DFT results

Crystal  Functional  Remark  Result
Ta/graphene (single adatom) at 3% biaxial tension  transition-state theory on r²SCAN+rVV10  this method missed its lab check on barriers  per-path rate constant for hopping in the lowest-barrier direction at 25 °C 8.8 s⁻¹; per-path rate constant for hopping in the lowest-barrier direction at 100 °C 1900 s⁻¹; per-path rate constant for hopping in the lowest-barrier direction at 250 °C 850000 s⁻¹; per-path rate constant for hopping in the lowest-barrier direction at 400 °C 2.5e+07 s⁻¹
individual Ti adatom on Rh(111) at +1.5% (tensile) in-plane biaxial strain  transition-state theory on PBEsol  not checked against measurements  per-path rate constant for hopping in the lowest-barrier direction at 25 °C 1.2e+07 s⁻¹; per-path rate constant for hopping in the lowest-barrier direction at 100 °C 1.5e+08 s⁻¹; per-path rate constant for hopping in the lowest-barrier direction at 250 °C 2.5e+09 s⁻¹; per-path rate constant for hopping in the lowest-barrier direction at 400 °C 1.2e+10 s⁻¹
single Ga adatom on the adsorbate-free Ti-terminated TiN(111) face  transition-state theory on RPBE with rev-vdW-DF2's prefactor  the same calculation in r2SCAN+rVV10 missed its lab check on barriers; the program warned about an electronic state; the slab's magnetism may be an artefact  per-path rate constant for hopping in the lowest-barrier direction at 25 °C 2.7e+09 s⁻¹; per-path rate constant for hopping in the lowest-barrier direction at 100 °C 1.1e+10 s⁻¹; per-path rate constant for hopping in the lowest-barrier direction at 250 °C 5.6e+10 s⁻¹; per-path rate constant for hopping in the lowest-barrier direction at 400 °C 1.4e+11 s⁻¹
a single Au adatom on Cu(110) under 3% of biaxial tension  transition-state theory on PBEsol with r²SCAN+rVV10's prefactor  not checked against measurements  per-path rate constant for hopping in the lowest-barrier direction at 25 °C 480000 s⁻¹; per-path rate constant for hopping in the lowest-barrier direction at 100 °C 9.6e+06 s⁻¹; per-path rate constant for hopping in the lowest-barrier direction at 250 °C 2.9e+08 s⁻¹; per-path rate constant for hopping in the lowest-barrier direction at 400 °C 1.9e+09 s⁻¹
individual Ge atom on an uncovered GaN(101̄0) substrate  transition-state theory on r²SCAN+rVV10  this method missed its lab check on barriers; a lower site may have been missed; the adatom is metastable, as it's lower once it enters or rearranges the surface; assumes that the spin changes freely along the path  per-path rate constant for hopping in the lowest-barrier direction at 25 °C 53000 s⁻¹; per-path rate constant for hopping in the lowest-barrier direction at 100 °C 2.1e+06 s⁻¹; per-path rate constant for hopping in the lowest-barrier direction at 250 °C 1.3e+08 s⁻¹; per-path rate constant for hopping in the lowest-barrier direction at 400 °C 1.3e+09 s⁻¹
Re/1T-ZrS₂ monolayer (single adatom)  transition-state theory on HSE06//r²SCAN+rVV10  the same calculation in r2SCAN+rVV10 missed its lab check on barriers; the prefactor is assumed, and may be tenfold off  per-path rate constant for hopping in the lowest-barrier direction at 25 °C 0.32 s⁻¹; per-path rate constant for hopping in the lowest-barrier direction at 100 °C 190 s⁻¹; per-path rate constant for hopping in the lowest-barrier direction at 250 °C 290000 s⁻¹; per-path rate constant for hopping in the lowest-barrier direction at 400 °C 1.8e+07 s⁻¹
a single Zn adatom on bare monoclinic HfO2(-111)  transition-state theory on HSE06//r²SCAN+rVV10 with r²SCAN+rVV10's prefactor  the same calculation in r2SCAN+rVV10 missed its lab check on barriers; only a scale, as the barrier is under 3 kT  per-path rate constant for hopping in the lowest-barrier direction at 250 °C 3.2e+12 s⁻¹; per-path rate constant for hopping in the lowest-barrier direction at 400 °C 5.2e+12 s⁻¹
single In adatom on fully H-passivated 4H-SiC(0001), one H on every outermost Si atom  transition-state theory on HSE06//r²SCAN+rVV10 with r²SCAN+rVV10's prefactor  the same calculation in r2SCAN+rVV10 missed its lab check on barriers; only a scale, as the barrier is under 3 kT  per-path rate constant for hopping in the lowest-barrier direction at 25 °C 5.3e+11 s⁻¹; per-path rate constant for hopping in the lowest-barrier direction at 100 °C 5.6e+11 s⁻¹; per-path rate constant for hopping in the lowest-barrier direction at 250 °C 6e+11 s⁻¹; per-path rate constant for hopping in the lowest-barrier direction at 400 °C 6.2e+11 s⁻¹